First-principles data

| formula | case | method | remark | stable charge across the gap of 4H-SiC [e] |
|---|---|---|---|---|
| regular C-C bond with added 2 H near the interface of SiO2 on the polar faces of 4H-SiC (model 4) | 1.1 Å into the 4H-SiC from interface 1, the Si face, (0001), of 4H-SiC against SiO2 | TASK | one site in one model; shallow levels aren't counted; the defect moves or rebonds away from this site | 0.00 |